According to DFT (r2SCAN), a metal with a share of the trapped electrons at an O vacancy (charge 0) in a-InGaZnO4 cooled at a rate of 270 × 10¹² K/s (remark: such values missed their lab check; a learned potential made the glass; some sites may ionize in a larger cell; some sites aren't minima in HSE06; some sites include a lasting rearrangement of the glass) has a mean abs(C_Q) of ⁷¹Ga for 20 sites with Ga as that atom of 19.3 MHz, a smallest magnitude of the ⁷¹Ga quadrupole coupling constant C_Q over 20 sites where the metal is Ga of 7.4 MHz, a maximum magnitude of C_Q(⁷¹Ga) over 20 such Ga sites of 33.8 MHz, a standard deviation (1σ) of the magnitude of the ⁷¹Ga quadrupolar coupling constant C_Q over 20 sites where that atom is Ga of 6.3 MHz, a size of the quadrupole coupling C_Q of ⁷¹Ga (mean over the 16 sites where it's bonded to 3 O) of 19.6 MHz and a size of the quadrupole coupling C_Q of ⁷¹Ga (mean over the 4 sites where it's bonded to 4 O) of 18.0 MHz.